Compound	Space group	System	Method	Remark	Result
W5Si3	I4/mcm	off-center N on Si's site, the 4a Si site	RPBE	not checked against measurements	defect formation energy relative to the lowest-energy N site at the W-rich limit where a native defect becomes spontaneous 0.00 eV; defect formation energy relative to the lowest-energy N site at the Si-rich limit where a native defect becomes spontaneous 0.89 eV; E_f − E_f,min for N sites at mid-range chemical potentials 0.19 eV
amorphous SiO₂ with 4.1 OH/nm²	-	reaction O-H* + MoO2Br2 → O-MoO2Br* + HBr, simulation cell cross-section 1.45 nm²	rev-vdW-DF2//r²SCAN+rVV10	r2SCAN+rVV10 missed its lab check on barriers; one patch of a glass that a learned potential made; the slab has a lower form	reaction barrier from the adsorbed state 0.97 eV; ETS relative to the separated reactants 0.15 eV